First-principles data

dissociative ionization of gas-phase Si(SiCl3)Cl2 by electron impact to give Si(SiCl3)Cl⁺ + Cl + 2e⁻
functional: r2SCAN-D4//ωB97X-D3(BJ)
remark: not checked against measurements
thermochemical threshold at 0 K: 12.00 eV